Calculated properties

| compound | symmetry | theory | effective mass of electrons [mₑ] |
|---|---|---|---|
| TiGeO$_3$ | #148 | r²SCAN+rVV10 | 2.02 |